Simulation summary

Task: estimate the rev-vdW-DF2 result for Te-I (uniaxial [0001] strain of +3.6%).
Answer: lowest optical-branch frequency at the BZ center (negative for an imaginary mode) 74.77 cm-1